- SnFeMnNb (space group F-43m): optPBE-vdW bulk modulus 195 GPa
- Al₂Ag₆Ca₃Sr (space group R3m): PET-MAD-S 1.6 (machine-learned potential) cell volume per atom 22.3 Å3/atom
- V₃Ba₂O₉ (space group P2₁): r²SCAN+D3(BJ)-ATM maximum local spin moment 0.768 Bohr magnetons
- LiRuF6 (space group P312), +1% biaxial strain in the (11-20) plane: PBEsol net spin moment 0.38 μB/atom
- Al₂In₄AsP₅ (space group P3m1): r2SCAN (remark: without LO-TO splitting) ω_max(Γ) 453 cm-1
- CoFe₂ (space group P-3m1): r2SCAN cell volume per atom 11.4 Å3/atom
- F (space group R-3m), at 6 GPa: r²SCAN+D3(BJ) (remark: doubtful) change in cell volume -25.41 %
- HfZr3V4Ge4 (space group I4mm): HSE12 cell volume per atom 16.5 Å3/atom
- L12 Mn₃Ge (space group Pm-3m): HSEsol (remark: doubtful) cell volume per atom 16.1 Å3/atom
- GaNaSSe (space group I2₁2₁2₁): LDA heat of formation -0.92 eV atom⁻¹
- InAg₂LaO₄ (space group P-3m1): PBEsol lowest ω_opt(Γ) (< 0 if imaginary) 24.73 cm-1
- Na2ThBr3Cl3 (space group P31m): HSE06+D3(BJ) (remark: doubtful) directionally averaged hole effective mass (harmonic mean) 2.155 m_e
- CuK₅O₂Te (space group P4/mmm): r2SCAN lowest ω_opt(Γ) (< 0 if imaginary) 70.96 cm-1, lattice thermal conductivity (κxx + κyy + κzz)/3 at 300 K 1.690 W/(m K), lattice thermal conductivity perpendicular to the c axis at 300 K 1.755 W/(m K), c-axis component of the lattice thermal conductivity tensor at 300 K 1.559 W/(m K), directionally averaged lattice thermal conductivity at 300 K without isotope scattering 1.701 W/(m K)
- Al₃Cu₂NiHfY₂ (space group Amm2): PBEsol θD from elastic constants 314.9 K
- Rh₃Ti₅ (space group Im-3m): TM density of states within about 0.2 eV of the Fermi energy 1.172 states/eV per atom
- Ni₂SiO₄ spinel, +0.8% (110) biaxial strain: Hartree-Fock lowest ω_opt(Γ) (< 0 if imaginary) 156.8 cm-1